Computed values

compound  space group  case  theory  remark  result
CsZnScF6  P312  -  hybrid DFT (HSE06)  -  electron band mass 0.60 m_e
Be4Se3O  No. 38  -  MACE-MPA-0 (machine-learned potential)  -  atomic volume 15.4 A^3/atom
LaHf2CoIr  No. 63  -  r²SCAN+rVV10  -  E_f -0.48 eV atom⁻¹
In4AuSb4As  No. 44  -  MACE-MPA-0 (machine-learned potential)  -  atomic volume 33.5 A^3/atom
SnSi4  No. 119  -  GFN1-xTB (tight binding)  -  lowest zone-centre optic mode frequency (negative when imaginary) 46.48 1/cm
TiV2C2  No. 71  -  optB86b-vdW  -  atomic volume 11.0 A^3/atom
Rb2CaMgSb2  No. 115  -  DFT (r2SCAN)  -  lowest zone-centre optic mode frequency (negative when imaginary) 58.03 1/cm; one-third of the trace of the high-frequency dielectric tensor 6.049; directionally averaged long-wavelength refractive index 2.459
Sc3NiAl3Si2  No. 189  -  DFT (PBEsol)  -  K_0 114 GPa
MnPd2Pb  Fm-3m  +2.4% biaxial strain in the (001) plane  DFT (PBEsol)  without LO-TO splitting  highest-frequency Γ mode without LO–TO splitting 166 1/cm
VRh  P4/mmm  -  DFT (PBEsol)  -  DOS within ~0.2 eV of E_F 1.075 states/eV per atom; avg. Fermi velocity v_F 4.447 10⁵ m/s
Zr3Ir2RhAl3  No. 189  -  MS2  doubtful: it includes the strain energy of another functional's geometry  E_f -0.91 eV atom⁻¹
CsNaO  No. 129  -  DFT (PBEsol)  -  static dielectric constant ε_0 25.3